Simulation summary

## C1 Si1, phosphorus-on-silicon substitution in a sheet, 4.17% P
HSE06 results
theoretical largest spacing between adjacent energy levels near the Fermi level: 2.166 eV
theoretical occupied-unoccupied gap: 0.935 eV
net magnetic moment of the simulation cell (spin only): 1 μB
highest spin magnetic moment among all atomic sites: 0.158 μB

## Al1 N3 Sc1 Y1 (space group P3m1)
r²SCAN+rVV10 results
theoretical largest spacing between adjacent energy levels near the Fermi level: 0.458 eV
theoretical occupied-unoccupied gap: 0.458 eV

## In1 Pt3 Rh1(001) slab (space group Cmcm), 7.9 Å film
r²SCAN+D3(BJ)-ATM results
average DOS within approximately ±0.2 eV of the Fermi level: 1.027 states/eV per atom

## Al1 P2 Pt10 Ti1 (space group I4/mmm)
MACE-MPA-0 (machine-learned potential) results
volume: 15.3 Å3/atom